gas-phase dissociative ionization e⁻ + IrCp(C2Me2)(CO) → IrCp(CO)⁺ + MeC≡CMe + 2 e⁻, C2Me2: 2-butyne; B2GP-PLYP-D3(BJ)//ωB97X-D3(BJ) (remark: not checked against measurements); Eth (thermochemical, 0 K): 9.70 eV
a-In–Ga–Zn–O with cation ratio In:Ga:Zn = 4:2:3, O atom (bonded to 2 In and 2 Zn at 2.09 to 2.14 Å), quenched structure 2, no defects; LAK on r²SCAN geometries (remark: such values missed their lab check; a learned potential made the glass); C_Q (e²qQ/h) of ¹⁷O: 2.10 MHz
shorted FeCAP made of (111)-oriented Pca21 Hf0.5Zr0.5O2 and Ru(0001) electrodes, 6 cation planes thick, ordered alloy, hcp Ru strained to fit the film, abrupt single-domain model, polarization counted from cubic fluorite, with 1/2 N added for each outermost cation at its top interface, at the top electrode; TASK on r²SCAN+rVV10 geometries (remark: the same calculation in r2SCAN+rVV10 missed its lab check; includes any change in the interface's bonding); electron barrier change ΔΦn upon polarization switching (away from the electrode minus toward it): -0.04 eV
low-density a-InGaZnO4 (ρ = 4.75 g/cm³), Ga atom (neighbours O at 1.84, 1.87 and 1.92 Å; H at 1.60 Å; nearest metal Ga at 3.07 Å; 1.6 Å from the defect) at interstitial H (charge -1; as H on metal; nearest metals Ga at 1.6 Å, Zn at 2.1 Å, Ga at 3.2 Å, Zn at 3.4 Å and In at 3.7 Å); LAK on r²SCAN geometries (remark: such values missed their lab check; a learned potential made the glass; usually not the lowest form at this charge); ⁷¹Ga quadrupolar coupling constant C_Q: 14.5 MHz; EFG asymmetry parameter η: 0.75